DFT results

[DFT-r2SCAN] a-Zr0.76Mg0.24O0.917N0.562 (remark: a learned potential made the glass): static dielectric constant = 24.5
[DFT-r2SCAN] amorphous 19.1Sc2O3–35.5TiO2–32.9ZrO2–12.5La2O3 (mol%) (remark: a learned potential made the glass): static dielectric constant = 23.0
[DFT-r2SCAN] a-Si38H33N29 (2.060 g/cc) (remark: a learned potential made the glass): static dielectric constant = 6.88
[DFT-r2SCAN] amorphous 61.5SiO2–34.4MgO–4.2Al2O3 (mol%) (remark: a learned potential made the glass): static dielectric constant = 6.27
[DFT-r2SCAN] amorphous 81ZnO–19Ga2O3 (mol%) (remark: a learned potential made the glass): static dielectric constant = 12.2
[DFT-r2SCAN] amorphous 52.6SiO2–42.1HfO2–5.3Al2O3 (mol%) (remark: a learned potential made the glass): static dielectric constant = 8.10
[DFT-r2SCAN] a-Al0.53Y0.47O0.766N0.49 (remark: a learned potential made the glass): static dielectric constant = 15.9
[DFT-r2SCAN] amorphous 90.7SiO2–9.3Li2O (mol%) (remark: a learned potential made the glass): static dielectric constant = 4.61
[DFT-r2SCAN] amorphous 55.3TiO2–38.3HfO2–6.4Al2O3 (mol%) (remark: a learned potential made the glass): static dielectric constant = 21.4
[DFT-r2SCAN] amorphous 72.4Al2O3–19HfO2–8.6BaO (mol%) (remark: a learned potential made the glass): static dielectric constant = 9.93
[DFT-r2SCAN] amorphous 68TiO2–28.9HfO2–3.1La2O3 (mol%) (remark: a learned potential made the glass): static dielectric constant = 24.4
[DFT-r2SCAN] amorphous Ta56Y27Zr17 oxide (remark: a learned potential made the glass): static dielectric constant = 19.9